According to r2SCAN, a Zn atom (bonded to 4 O; 3.46 Å from the defect) at an O vacancy (charge +2; the missing O was bonded to 2 In and 2 Zn; nearest metals Zn at 2.2 Å, In at 2.4 Å, In at 2.4 Å, Ga at 3.0 Å and Zn at 3.5 Å) in amorphous InGaZnO4 (a-InGaZnO4) (remark: such values missed their lab check; a learned potential made the glass; includes a lasting rearrangement of the glass) has a zinc-67 quadrupolar coupling C_Q of 33.0 MHz and an asymmetry parameter of the nuclear quadrupole interaction of 0.49.
According to HSE06 on r2SCAN geometries, a Zn atom (bonded to 4 O at 1.97 to 1.98 Å) in a-InZnO (In:Zn = 1:3) (defect-free quenched configuration #1) (remark: such values missed their lab check; a learned potential made the glass) has a zinc-67 quadrupolar coupling C_Q of 18.2 MHz.